Simulation summary

MS1 predicts that a (100) film of Mg3Pt7 (parent-cubic {110} orientation, with a thickness of about 14 Å) has a near-Fermi-level density of states (DOS, window half-width ≈ 0.2 eV) of 0.640 states/eV per atom.